First-principles data

[PBEsol] tetragonal AlTi (P4/mmm, tetragonal), superlattice, 3/3 stacking: volumetric mass density = 3.799 g cm⁻³, avg. NN distance rNN = 2.803 Å, lattice parameter a = 2.803 Å, unit-cell edge length c = 12.49 Å, average bond length from Al to its 12 closest atoms = 2.858 Å, average bond length from Ti to its 12 closest atoms = 2.843 Å [lab value: AlTi (γ, P4/mmm): density = 3.83 g/cm³]